1. PtPd₉Sn₂ in P4/mmm, no. 123, Bi at the Sn position, site fraction 1/4: r2SCAN meta-GGA density of states within about 0.4 eV of the Fermi level 0.863 states/eV per atom